Simulation summary

gaseous Ru(NH2)(hfac)(CO)2⁺, doublet, cation of: amidodicarbonyl(hexafluoroacetylacetonato)ruthenium by ωB97X-D3(BJ) -> Hirshfeld charge on Ru 0.59 e, amido ligand charge (Hirshfeld) 0.17 e, Hirshfeld charge on the hexafluoroacetylacetonato ligand -0.08 e, lowest carbonyl ligand Hirshfeld charge q(CO) 0.15 e, most positive carbonyl ligand charge (Hirshfeld) 0.17 e, unpaired spin population on ruthenium from Hirshfeld analysis 0.29